compound  space group  method  result
Co1 Cu3 O6  No. 65  r2SCAN+U  average atomic basin volume of copper from Bader analysis 8.3 Å³; average atomic basin volume of cobalt from Bader analysis 8.5 Å³; average atomic basin volume of oxygen from Bader analysis 10.7 Å³
Au1 Pd1 Sc2  No. 123  r2SCAN  DOS at E_F with SOC 0.62 per eV per atom
Sr3TiGe2O9  P-3m1  r2SCAN  shortest Ge–O bond length 1.89 Å; shortest Ti–O bond length 1.95 Å; shortest Sr–O bond length 2.70 Å
Cd3 Ge2 K2 S8  No. 5  r2SCAN+rVV10 shifted to the HSE06 gap  photon energy at which the direct absorption coefficient reaches 1 μm⁻¹ 3.28 eV; computed absorption threshold measured from the band-gap energy 0.45 eV; photon energy at which the direct absorption coefficient reaches 10 μm⁻¹ 3.96 eV; direct optical absorption coefficient α at λ = 589 nm 0.00 per μm; ideal solar conversion efficiency of a 0.5 micron thick PV cell without phonon-assisted absorption 2.3 %